Relaxed structures from a DFT study of the reaction H2O* → OH* + H* on Rh(111) precovered with 1.9 (Cp) per nm²

They can include metastable forms and reference structures, such as a clean host or a free molecule. Learned potentials proposed many of the starting structures, and made any amorphous part.

A slab (C15H15Rh100), relaxed in rev-vdW-DF2 with the first 50 atoms held:
130
Lattice="13.4753 0 0 -6.7377 11.67 0 0 0 22.5" pbc="T T F"
Rh 0 1.556 6
Rh 2.695 1.556 6
Rh 5.39 1.556 6
Rh 8.085 1.556 6
Rh 10.78 1.556 6
Rh -1.347 3.89 6
Rh 1.348 3.89 6
Rh 4.043 3.89 6
Rh 6.738 3.89 6
Rh 9.433 3.89 6
Rh -2.695 6.224 6
Rh 0 6.224 6
Rh 2.695 6.224 6
Rh 5.39 6.224 6
Rh 8.085 6.224 6
Rh -4.043 8.558 6
Rh -1.347 8.558 6
Rh 1.348 8.558 6
Rh 4.043 8.558 6
Rh 6.738 8.558 6
Rh -5.39 10.892 6
Rh -2.695 10.892 6
Rh 0 10.892 6
Rh 2.695 10.892 6
Rh 5.39 10.892 6
Rh 1.348 0.778 8.2
Rh 4.043 0.778 8.2
Rh 6.738 0.778 8.2
Rh 9.433 0.778 8.2
Rh 12.128 0.778 8.2
Rh 0 3.112 8.2
Rh 2.695 3.112 8.2
Rh 5.39 3.112 8.2
Rh 8.085 3.112 8.2
Rh 10.78 3.112 8.2
Rh -1.347 5.446 8.2
Rh 1.348 5.446 8.2
Rh 4.043 5.446 8.2
Rh 6.738 5.446 8.2
Rh 9.433 5.446 8.2
Rh -2.695 7.78 8.2
Rh 0 7.78 8.2
Rh 2.695 7.78 8.2
Rh 5.39 7.78 8.2
Rh 8.085 7.78 8.2
Rh -4.043 10.114 8.2
Rh -1.347 10.114 8.2
Rh 1.348 10.114 8.2
Rh 4.043 10.114 8.2
Rh 6.738 10.114 8.2
Rh 2.693 0.002 10.373
Rh 8.082 0.012 10.376
Rh 10.781 0.008 10.367
Rh 1.359 2.335 10.376
Rh 4.031 2.329 10.381
Rh 6.744 2.321 10.376
Rh 9.432 2.333 10.373
Rh 12.128 2.33 10.372
Rh -0.006 4.675 10.381
Rh 2.691 4.676 10.362
Rh 5.393 4.66 10.358
Rh 8.098 4.657 10.371
Rh 10.77 4.661 10.372
Rh -4.036 7.008 10.356
Rh -1.334 6.993 10.374
Rh 1.345 7.004 10.373
Rh 4.031 6.999 10.364
Rh 6.74 7 10.356
Rh -2.688 9.342 10.371
Rh 0.012 9.331 10.373
Rh 2.68 9.339 10.379
Rh 5.383 9.336 10.355
Rh -5.39 9.354 10.375
Rh -6.726 11.668 10.368
Rh -1.353 11.665 10.366
Rh -0.022 1.563 12.506
Rh 5.398 1.566 12.509
Rh -1.339 3.901 12.511
Rh 1.349 3.879 12.508
Rh 4.047 3.908 12.521
Rh 6.711 3.913 12.506
Rh -2.712 6.231 12.518
Rh 5.395 6.225 12.523
Rh 8.08 6.24 12.519
Rh -4.052 8.527 12.511
Rh 6.721 8.546 12.524
Rh -1.371 8.568 12.508
Rh 4.069 8.574 12.513
Rh -0.011 10.898 12.516
Rh 2.694 10.88 12.511
Rh 5.384 10.881 12.515
Rh 10.792 1.549 12.604
Rh 2.711 6.22 12.595
Rh -2.686 10.883 12.6
Rh 8.072 1.548 12.704
Rh 2.699 1.573 12.706
Rh 9.432 3.909 12.698
Rh -0.011 6.215 12.704
Rh 1.353 8.575 12.7
Rh -5.404 10.873 12.696
C 10.302 1.84 14.64
C 2.229 6.505 14.637
C -3.181 11.166 14.637
C 3.372 0.962 14.701
C 1.965 1.258 14.734
C 8.942 1.262 14.702
C 7.977 2.327 14.735
C 10.119 3.307 14.7
C 8.714 3.607 14.734
C 0.871 5.924 14.7
C -0.096 6.988 14.737
C 2.046 7.971 14.698
C 0.64 8.269 14.735
C -4.539 10.583 14.696
C -5.506 11.646 14.732
H 8.755 0.253 15.076
H 4.145 1.633 15.079
H 1.535 2.174 15.142
H 6.968 2.238 15.141
H 10.897 3.977 15.071
H 8.285 4.528 15.132
H 0.685 4.915 15.071
H -1.105 6.897 15.142
H 2.827 8.639 15.066
H 0.211 9.187 15.139
H -4.726 9.572 15.063
H -6.516 11.547 15.134
H 11.12 1.369 15.197
H 3.055 6.034 15.181
H -2.362 10.695 15.194
